formula, case, functional, remark, isotropic hyperfine interaction with the ²⁹Si nucleus [MHz], axial spin-dipolar term b of the ²⁹Si A-tensor (A∥ = a_iso + 2b) [MHz]
4H-silicon carbide, "N_C-Ti_Si, 4H polytype, charge 0, spin 1/2, on the hexagonal site of C and the quasi-cubic site of Si, about Cs symmetry, nucleus: Si with 1 N at 1.83 Å and 3 C at 1.86 to 1.89 Å, 3.0 Å from the atom with the most spin", DD-PBE0 on HSE06 geometries, the isotropic part lacks core polarization, -25.4, -0.41